Computed values

InGaZnO4 in the amorphous state, Zn atom (neighbours O at 1.91, 2.01, 2.07 and 2.34 Å; nearest metal Ga at 2.98 Å; 2.04 Å from the defect) at an O vacancy (charge +2; the missing O was bonded to 1 In, 1 Ga and 1 Zn; nearest metals Zn at 2.0 Å, Ga at 2.3 Å, In at 2.5 Å, Ga at 3.1 Å and Ga at 3.3 Å) by DFT-r2SCAN (remark: not checked against measurements; a learned potential made the glass; without the cell's charged background, about 0.2 eV higher per unit of positive charge; with the core hole its sign may differ) -> initial-state ΔBE(Zn 1s) vs. the Zn mean in the defect-free film 0.77 eV, initial-state Zn 1s core-level binding energy shift relative to the same atom in the defect-free structure 1.27 eV